First-principles data

With RPBE on r2SCAN geometries, we obtain for dissolved Co in Cu in Fm-3m (remark: the same calculation in r2SCAN missed its lab check on differences between solutes) an equilibrium E_a for diffusion via vacancies, from the ground-state site of 1.75 eV.
Calculations on aluminum impurity atoms dissolved in Rh in Fm-3m with RPBE on r2SCAN geometries (remark: the same calculation in r2SCAN missed its lab check on differences between solutes) yield an equilibrium E_a for diffusion via vacancies, from the ground-state site of 3.22 eV.